Calculated properties

tetragonal TiNi$_5$Al$_4$ in P4/mmm; PBEsol; volume: 12 A^3/atom